* α-lithium oxide(111) slab, 15.9 Å film: PBE+D3(BJ) surface energy 1.05 J/m2
* CdSe2O5(001) slab in C2/c, monoclinic, 10.4 Å film: CHGNet 0.3.0+D3(BJ) (machine-learned potential) surface energy 0.30 J/m2
* CuAl2-type Ta2Ni(101) slab, 5.6 Å film: EAM (force field) surface energy 2.30 J/m2
* CoPtGeSi(001) slab in P2_1, monoclinic, 16.5 Å film: MACE-MPA-0 (machine-learned potential) surface energy 0.98 J/m2
* Cd3HgZnTe5(010) slab in Cm, monoclinic, 9.1 Å film: DFT (PBEsol) surface energy 0.25 J/m2
* iron monoboride(001) slab in Pnma, orthorhombic, 5.9 Å film: DFT (PBEsol) surface energy 3.28 J/m2
* RuPt in P-6m2, (11-20) surface, 6.8 Å film: DFT (PBEsol) surface energy 2.75 J/m2
* Mg3STe2(11-20) slab in P-3m1, trigonal, 10.0 Å film: PET-OMat-S (machine-learned potential) surface energy 0.49 J/m2
* β-diniobium nitride(10-10) slab, 13.7 Å film: PET-OMAD-S (machine-learned potential) surface energy 2.61 J/m2
* Cd2AsCl in P3m1, (11-20) surface, 8.9 Å film: PBEsol+D3(BJ) (remark: doubtful: it includes the strain energy of another functional's geometry) surface energy 0.32 J/m2
* β-GaAlO3 in C2/m, (100) surface, 11.9 Å film: r2SCAN meta-GGA surface energy 0.63 J/m2
* Si2CGe(100) slab in Pmn2_1, orthorhombic, 8.4 Å film: DFT (PBE) surface energy 0.57 J/m2
* RuNiGe2(001) slab in P2_1/m, monoclinic, 18.9 Å film: DFT (PBE) (remark: doubtful: it includes the strain energy of another functional's geometry) surface energy 1.50 J/m2
* Hf3CN2 in P-3m1, (10-10) surface, 5.6 Å film: DFT (PBEsol) (remark: doubtful: it includes the strain energy of another functional's geometry) surface energy 3.08 J/m2
* CoAuSi2(100) slab in Pmn2_1, orthorhombic, 3.5 Å film: DFT (PBEsol) (remark: doubtful: it includes the strain energy of another functional's geometry) surface energy 1.39 J/m2
* zincblende gallium arsenide(110) slab, 14.1 Å film: DFT (PBEsol) surface energy 0.69 J/m2; vs experimental value: surface energy = 0.73 J/m² (single crystal, (110) face, indentation bend fracture)
* Ag2CuSn(100) slab in Pmmn, orthorhombic, 4.7 Å film: DFT (PBEsol) (remark: doubtful: it includes the strain energy of another functional's geometry) surface energy 0.90 J/m2
* BaMn2P2(101) slab in I4/mmm, tetragonal, 3.6 Å film: r2SCAN meta-GGA (remark: doubtful: it includes the strain energy of another functional's geometry) surface energy 1.01 J/m2
* chalcopyrite zinc tin phosphide(110) slab in I-42d, tetragonal, 8.0 Å film: PET-OMat-S (machine-learned potential) surface energy 0.68 J/m2
* LiCuO2(100) slab in C2/m, monoclinic, 10.0 Å film: PBE+U (remark: doubtful: it includes the strain energy of another functional's geometry) surface energy 0.11 J/m2
* W3MoSi8(010) slab in Immm, orthorhombic, 3.9 Å film: DFT (PBE) surface energy 2.36 J/m2
* CdO in Fm-3m, (110) surface, 10.0 Å film: MACE-MPA-0 (machine-learned potential) surface energy 1.09 J/m2; vs experimental value: CdO (Fm-3m): mean surface energy = 0.5 J/m² (rough surface enthalpy from heat of dissolution of powder, heat of solution calorimetry)
* GaAlSb2(11-20) slab in R3m, rhombohedral, 8.8 Å film: r2SCAN meta-GGA (remark: doubtful: it includes the strain energy of another functional's geometry) surface energy 0.60 J/m2
* hafnium disilicide(100) slab in Fddd, orthorhombic, 3.8 Å film: PET-MAD-S 1.6 (machine-learned potential) surface energy 1.87 J/m2